With HSE06, we obtain for a film with its surfaces parallel to the (010) planes of lead dioxide (PbO₂) (thickness ~15 Å, S replacing the outermost O atoms) a mean density of states in a window of roughly ±0.2 eV centred on EF of 0.090 states/eV per atom.